DFT results

formula  space group  case  theory  result
orthorhombic Ga3 Ni1 Y4  No. 25  -  r²SCAN  bulk elastic modulus 72 GPa
cubic Cu1 Ga5 O8  No. 216  Mg_i  r²SCAN  net spin moment change of the simulation cell after inserting one magnesium atom 0.00 Bohr magnetons
Rb10O3Br4  I4/mmm  -  r2SCAN+rVV10  G 9 GPa; Young's modulus 23 GPa
Cu2Al2TeS3  C2  -  r²SCAN  cell volume per atom 20.3 A^3/atom
(110) tetragonal Pd2 Sr1 Y1 surface  No. 123  -  r2SCAN+rVV10  electron work function 2.87 eV
tetragonal Al1 Pt6 Sn1  No. 123  -  r²SCAN  cell volume per atom 15.5 A^3/atom
monoclinic Hf3 N2 Zr1  No. 12  H_i  r²SCAN  interstitial hydrogen binding energy 1.15 eV; V(host + one H atom) − V(host) 1.0 Å^3; net spin moment change of the simulation cell after inserting one hydrogen atom 0.00 Bohr magnetons
rhombohedral Au3 Cs1 K2 Sb2  No. 166  -  r2SCAN+rVV10  G 13 GPa; Young's modulus 32 GPa
tetragonal B2 Mn1 W2  No. 127  -  r²SCAN  calculated density 13.91 g/cc; decomposition energy ΔE_d (compound minus competing phases) -56 meV/atom; energy of cohesion 6.74 eV/atom; N(E_F) 0.33 per eV per atom
(130) tetragonal Si4 Ta1 Zr5 surface  No. 83  -  r²SCAN  surface energy γ 2.32 J/m2
monoclinic strontium monoaluminate (SrAl2O4)  No. 4  (010) surface  r2SCAN+rVV10  surface energy γ 1.62 J/m2
PbIn4Te7  Pmn21  -  r²SCAN  formation energy from the elements -0.45 eV/atom